Q: What does HISS give for the C_Si–H complex near the interface between SiO$_{2}$ and the polar faces of 4H-SiC (1.4 Å into the 4H-SiC from interface 2, the C face, (000-1), of 4H-SiC against SiO2) (remark: one site in one model; one charge is only metastable; includes a wider rearrangement of the stack; its depth differs with its charge; the same calculation in HSE06 missed its lab check)?
A: The thermodynamic transition level ε(+2/+1) relative to the 4H-SiC valence band maximum is -0.24 eV.